Crystal; Space group; Theory; G [GPa]; Young's modulus [GPa]
Cu2NiO3; Pmmn, orthorhombic; r2SCAN+U; 65; 166